Computed values

compound & space group & method & formation enthalpy [eV per atom] \\
\hline
monoclinic AgV$_{3}$O$_{8}$ & P2$_{1}$/m, No. 11 & r2SCAN+D4 & -2.26 \\
MgNbN2 & R-3m & r²SCAN & -1.22 \\
ScZr6N8 & Fm-3m & r²SCAN & -1.90 \\
rhombohedral CeCr(BO$_{3}$)$_{2}$ & R$\bar{3}$, No. 148 & r2SCAN+U & -2.97 \\